Calculated properties

- AlN, C_N–Ca_Al complex, C1-symmetric defect with net charge +4: PBEsol at r²SCAN's lattice bond length r(C–N) in the defect centre 1.182 angstrom
- hexagonal La2O3 (P-3m1), Zr_La–O_i complex, charge +2, spin 1/2, about C1 symmetry, nucleus: La with 7 O at 2.34 to 2.74 Å, 4.76 Å from the atom with the most spin: r²SCAN on HSE06 geometries (remark: the isotropic part lacks core polarization) ¹³⁹La Fermi contact hyperfine coupling 13.6 MHz, ¹³⁹La dipolar hyperfine term A_dip (A∥ = A_iso + 2A_dip) 4.88 MHz
- Ga diffusion along the Ru(0001)/Ti-terminated TiN(111) coincidence interface, commensurate 16:13 interface supercell, rotated 13.9°, TiN strained 0.3%/0.3%: RPBE (remark: the same calculation in r2SCAN missed its lab check; an idealized interface) ΔE_sub of Ga relative to the most stable Ga state there 0.00 eV, energy of substitutional Ga paired with an Ru-site vacancy, relative to the lowest-energy Ga state there 1.36 eV
- β-phase Ga2O3 (010) facet with a hydroxyl layer of 5.8 terminally bound and 5.8 bridge-bonded OH per nm², O atom (in C2H6GaO3; bonded to O and C) of the adsorbed product of the step O-GaMe2* + O3 → O-GaMe(OOOMe)* (earlier: GaMe3 binds at O-H and loses Me as CH4), adsorbate coverage of 0.73 per nm²: r²SCAN on r²SCAN+rVV10 geometries (remark: the product may have lower forms; less sure, as electrons probably drifted into a level that the hole pulls down) Q_Bader of O (final state, incl. core-hole charge) -0.30 e, core-hole-induced increase in the adsorbate's Bader electron count (overestimates CT) 0.20
- c-BN, C_N–V_B complex, charge 0, spin 1, about C3v symmetry, nucleus: B with 4 N at 1.56 Å, 2.89 Å from the atom with the most spin, mean of 3 alike: r²SCAN on HSE06 geometries boron-11 quadrupole coupling constant (QCC) 0.01 MHz, Voronoi spin population of the atom -0.002 electrons
- Cl dopant at the O site of amorphous In-Zn-O with cation ratio In:Zn = 1:5, average over sites: DFT-HSE06 (remark: a learned potential made the glass; not checked against measurements; some sites trap no further electrons; some of its traps are shallow in r2SCAN, and may ionise in a larger cell) E_CBM - E(-1/+1) -1.17 eV
- perovskite-phase CaTiO3 with 2 sodium substituted for calcium and 1 oxygen vacancy for every 8 formula units, stress-free P1 cell, most stable ordering found, pseudocubic frame with a ≤ b ≤ c: PBEsol on r²SCAN+rVV10 geometries (remark: not checked against measurements) mean Born effective charge Z*_aa of Ti 6.64 e, average Born effective charge of Ti along the b axis 6.41 e, mean titanium Born dynamical charge along c 6.08 e, mean Born effective charge Z*_aa of O -3.03 e, average Born effective charge of O along the b axis -2.95 e, mean oxygen Born dynamical charge along c -2.86 e
- elementary step Al(CH3)3Cl* + * → Al(CH3)3* + Cl* on NiAl(100) with Al termination: harmonic transition-state theory on optB88-vdW//rev-vdW-DF2 (remark: the same calculation in rev-vdW-DF2 missed its lab check on barriers) log10 of the reverse reaction rate per site in s⁻¹ at unit coverages and 300 °C 9.9
- O adsorbed at 1.6 per nm² on H-terminated Ge(111) (one H on each top Ge), removal of one surface atom as GeO(g), lateral cell area of 1.25 nm²: RPBE//r²SCAN+rVV10 (remark: not checked against measurements; an upper bound) ΔE_removal at the most favorable site found, with any ligands drawn from the surface 2.85 eV
- near-interface O vacancy with added NH, for a-HfO2 on a-SiO2, 1.2 Å deep in a-HfO2, measured from interface 1: DFT-r2SCAN (remark: one site in one model; a metastable level in HSE06; the passivant doesn't stay bonded at the defect; the defect moves or rebonds away from this site; includes a wider rearrangement of the stack; an unsure charge correction; its depth differs with its charge; the same calculation in HSE06 missed its lab check) (+5/+4) charge transition level above the a-HfO2 VBM 1.63 eV
- 4H-SiC, point defect Cl_C, polytype 4H, hexagonal C lattice position, uncharged, paramagnetic with 1 unpaired e⁻: DFT-PBEsol (remark: from a small supercell, whose images affect the defect strongly) minimum principal value of the onsite force-constant tensor Φ_ii of the chlorine atom 6.7 eV/Å², intermediate principal value of the onsite force-constant tensor Φ_ii of the chlorine atom 9.8 eV/Å², on-site force constant of Cl along the stiffest direction 10.8 eV/Å²
- amorphous In-Ga-Zn oxide (In:Ga:Zn = 4:1:1), O atom (bonded to 2 In and 1 Ga; 3.78 Å from the defect) at an O vacancy with one H 2.9 Å away (charge -1; as H on metal; the missing O was bonded to 3 In and 1 Zn; the metals nearest to the vacant site are In at 1.9 Å, In at 2.1 Å, Zn at 2.2 Å, In at 2.2 Å and In at 3.6 Å): LAK on r²SCAN geometries (remark: such values missed their lab check; a learned potential made the glass; it may ionize in a larger cell; metals trap two of the electrons, and in HSE06 such forms are almost never as stable as charge +1) C_Q (e²qQ/h) of ¹⁷O 3.02 MHz
- In atom dissolved interstitially in amorphous LaAlO3, q = 0, average of the lowest-energy sites of the cells: DFT-r2SCAN (remark: this method missed its lab check; a learned potential made the glass; charge or spin leaves the guest in some cells) d_min(In–X), X = any neighbouring atom 2.25 angstrom
- monoclinic ZrO2 (P21/c), Cl on O's site next to La on Zr's site, charge -1, spin 1/2, on the O site with 3 Zr at a mean 2.09 Å, about C1 symmetry, nucleus: Zr with 7 O at 2.05 to 2.28 Å, 5.57 Å from the atom with the most spin: r²SCAN on HSE06 geometries (remark: hardly checked against measurements for such a metal; the orbital term is left out, and may be large; the isotropic part lacks core polarization; in a test radical the isotropic part was over 25% off the all-electron value) ⁹¹Zr anisotropic hyperfine coupling constant b (A∥ = a + 2b) 0.34 MHz
- alpha-quartz SiO2 (P3221), C_Si–F_i complex, μ_tot(q = -2) = 1 μB, μ_tot(q = -3) = 0 μB: DFT-HSE06 (remark: it has rearranged away from the named sites; the pair isn't bound at some charges; an unsure charge correction; the carrier changes its orbital on the way; one vibration describes it poorly; from an extrapolated curve; such barriers missed their lab check, and real ones can be far lower) ΔE_b for e⁻ capture (Marcus), initial charge state -2 0.51 eV, activation barrier for capture of a hole at charge -3, Marcus model 1.08 eV
- tetragonal SrTiO3 (I4/mcm), point defect Co_Ti, charge -1, spin 2, about C1 symmetry, nucleus: Ti with 6 O at 1.88 to 2.05 Å, 3.89 Å from the atom with the most spin: DFT-HSE06 (remark: the ground state is unsure; some of the distortion may be the host's own) Voronoi spin population of the atom 0.011 electrons, PAW-sphere s spin population of the atom 0.001 electrons, atomic p spin population ρ_p (PAW sphere) 0.004 electrons, atomic d spin population ρ_d (PAW sphere) 0.007 electrons